Calculations on the W-vacancy pair (W(Hf)–V(Hf)) in monoclinic hafnium dioxide (charge -3, spin 1/2, about C1 symmetry, nucleus: O with 1 W at 1.96 Å and 2 Hf at 2.09 to 2.15 Å, 1.96 Å from the atom with the most spin) with DFT-HSE06 yield a ¹⁷O principal hyperfine coupling constant (smallest in magnitude) of 5.29 MHz, a principal component of A(¹⁷O) with the second-largest magnitude of 6.38 MHz, a ¹⁷O A-tensor eigenvalue of largest magnitude of -11.3 MHz and a core contribution to the ¹⁷O Fermi contact term of 2.65 MHz.